First-principles data

- amorphous In-Ga-Zn oxide (In:Ga:Zn = 1:1:2), O atom (bonded to 2 In and 1 Ga; 2.78 Å from the defect) at interstitial H (charge -1; as a hydroxyl; nearest metals Zn at 2.3 Å, Zn at 2.4 Å, In at 2.5 Å, Ga at 2.6 Å and Ga at 2.8 Å): LAK on r2SCAN geometries (remark: such values missed their lab check; a learned potential made the glass; it may ionize in a larger cell; metals trap two of the electrons, and in HSE06 such forms are almost never as stable as charge +1) ¹⁷O C_Q 4.44 MHz
- additional Cd atom in organosilicate glass (SiCOH) with a 25% fraction of CH2 bridging groups, charge state +2, E_F at midgap, averaged over the lowest-energy site of each cell: DD-PBE0 on r2SCAN geometries (remark: not checked against measurements; the glass is a bond-switching model) solution energy relative to an isolated Cd atom 2.49 eV
- the gas-phase ion-pair formation e⁻ + Ta(O)H(OiPr)2 → Ta(O)H(OiPr)⁻ + OiPr⁺ (rearranged) + e⁻: ωB97M-V//ωB97X-D3(BJ) (remark: not checked against measurements) minimum energy thermochemically required for the reaction at 0 K 9.95 eV
- δ-dinickel silicide: r2SCAN + Boltzmann transport (remark: this method missed its lab check) EMFP at 295 K, ∥ a (ρλ product / phonon-limited resistivity) 6.10 nm, b-axis electron mean free path at 295 K, ρλ/ρ_ph 6.86 nm, electron mean free path in the c direction at 295 K, as the ρλ product over the electron-phonon resistivity 6.22 nm, current-weighted average electronic mean free path in the a direction at 295 K 7.25 nm, current-weighted electron MFP along b at 295 K 8.10 nm, c-axis electron mean free path at 295 K (current-weighted average) 6.84 nm